DFT results

Task: estimate the DFT-r2SCAN result for the (111) facet of LiCu (Fd-3m).
Answer: work function 2.56 eV